DFT results

We ran r²SCAN on SnSHCl in R3m, #160 (remark: doubtful: it includes the strain energy of another functional's geometry) and found that its enthalpy of formation is 0.00 eV atom⁻¹.

We ran WC on Pb<sub>3</sub>Nb<sub>2</sub>O<sub>8</sub> in R-3m, #166 (remark: doubtful: it includes the strain energy of another functional's geometry) and found that its enthalpy of formation is -1.95 eV atom⁻¹.

We ran SevenNet-l3i5 (machine-learned potential) on FePt<sub>6</sub>Cd in P4/mmm, #123 and found that its enthalpy of formation is -0.21 eV atom⁻¹.

When ScMn2Al5 in I4/mmm is calculated with GGA-PBEsol, the enthalpy of formation is -0.36 eV atom⁻¹.

When Hf<sub>2</sub>Al<sub>2</sub>C<sub>3</sub> in C2/m, #12 is calculated with SG4 (remark: doubtful: it includes the strain energy of another functional's geometry), the enthalpy of formation is -0.40 eV atom⁻¹.

We ran N12 on MgNi<sub>8</sub> in I4/mmm, #139 (moments aligned ferromagnetically) (remark: doubtful: it includes the strain energy of another functional's geometry) and found that its enthalpy of formation is -0.03 eV atom⁻¹.

We ran r²SCAN on MoZr<sub>2</sub>TiN<sub>2</sub> in Amm2, #38 and found that its enthalpy of formation is -1.18 eV atom⁻¹.

We ran LDA on U<sub>2</sub>PdC<sub>2</sub> in I4/mmm, #139 and found that its enthalpy of formation is -0.07 eV atom⁻¹.

When Ti2N2O in P-3m1 is calculated with TM, the enthalpy of formation is -1.80 eV atom⁻¹.

We ran BEEF-vdW on PtZrVTe6 in Cm (remark: doubtful: it includes the strain energy of another functional's geometry) and found that its enthalpy of formation is -0.45 eV atom⁻¹.

We ran r²SCAN on Pb<sub>5</sub>STe<sub>4</sub> in R-3m, #166 and found that its enthalpy of formation is -0.53 eV atom⁻¹.

When Nb2TaMoSe8 in Pmm2 is calculated with PET-OMat-S (machine-learned potential) (remark: doubtful: it includes the strain energy of another functional's geometry), the enthalpy of formation is -0.78 eV atom⁻¹.

We ran rVV10 on C10H6N4O4 in Fmmm and found that its enthalpy of formation is -0.37 eV atom⁻¹.

When As<sub>5</sub>P<sub>3</sub> in P1, #1 (P1 configuration, 42% heteroatomic pairs) is calculated with PET-OMAD-S+D3(BJ) (machine-learned potential), the enthalpy of formation is 0.05 eV atom⁻¹.

When Sn<sub>3</sub>ZnS<sub>4</sub> in Pm-3m, #221 is calculated with GGA-PBEsol, the enthalpy of formation is -0.39 eV atom⁻¹.

When In<sub>2</sub>CoSn in F-43m, #216 is calculated with r²SCAN (remark: doubtful: a missing or small moment may come from starting with too little spin, or none), the enthalpy of formation is 0.60 eV atom⁻¹.

We ran PET-OMat-S (machine-learned potential) on Sc<sub>3</sub>RhCo<sub>2</sub> in I4/mmm, #139 (I4/mmm configuration, 56% heteroatomic pairs) and found that its enthalpy of formation is -0.56 eV atom⁻¹.

When La<sub>5</sub>As<sub>4</sub>Sb in Immm, #71 is calculated with PET-OMat-S (machine-learned potential), the enthalpy of formation is -1.49 eV atom⁻¹.

We ran r²SCAN on SnSi<sub>5</sub>Ge<sub>6</sub> in C222, #21 and found that its enthalpy of formation is 0.04 eV atom⁻¹.

We ran PBEsol+D3(BJ) on AgSbTe in Pnma, #62 (remark: doubtful: it includes the strain energy of another functional's geometry) and found that its enthalpy of formation is 0.15 eV atom⁻¹.

We ran optPBE-vdW on ZrGeO<sub>4</sub> in Cm, #8 and found that its enthalpy of formation is -2.58 eV atom⁻¹.

When Y3ScBi4O12 in Pm is calculated with HSE06, the enthalpy of formation is -2.26 eV atom⁻¹.

When WSi in P4/nmm, #129 is calculated with rVV10, the enthalpy of formation is -0.15 eV atom⁻¹.

We ran LAK on V3Cr5 in P4/mmm (remark: doubtful: it includes the strain energy of another functional's geometry) and found that its enthalpy of formation is 0.29 eV atom⁻¹.